Simulation summary

CrRh2Ni9 (P4/mmm)
functional: SevenNet-l3i5 (machine-learned potential)
bulk modulus B: 204 GPa

Li<sub>2</sub>SnO<sub>3</sub> (No. 36)
functional: SevenNet-0+D3(BJ) (machine-learned potential)
bulk modulus B: 65 GPa

Ga<sub>4</sub>P<sub>2</sub>AsSb (No. 156)
functional: SevenNet-l3i5 (machine-learned potential)
bulk modulus B: 59 GPa

HfRhIn5 (P4/mmm)
functional: PET-OMat-S (machine-learned potential)
bulk modulus B: 80 GPa

SrN<sub>6</sub> (No. 70)
functional: PBEsol
bulk modulus B: 42 GPa
expt.: bulk modulus = 26 GPa

La<sub>2</sub>Pd<sub>4</sub>As<sub>3</sub>Sb (No. 115)
functional: PET-OMat-S (machine-learned potential)
bulk modulus B: 101 GPa

Mg<sub>6</sub>TeSe<sub>5</sub> (No. 12)
functional: PET-OMat-S (machine-learned potential)
bulk modulus B: 56 GPa

RbAgC2 (P42/mmc)
functional: PBEsol
bulk modulus B: 27 GPa

CeNiMg<sub>3</sub>Al (No. 63)
functional: MACE-MPA-0 (machine-learned potential)
bulk modulus B: 46 GPa

In<sub>2</sub>BiAs (No. 115)
functional: PBEsol
bulk modulus B: 44 GPa

Ba2YBiO2Te3 (Cm)
functional: MACE-MPA-0 (machine-learned potential)
bulk modulus B: 32 GPa

SrMoS<sub>3</sub> (No. 221)
functional: PBEsol
bulk modulus B: 99 GPa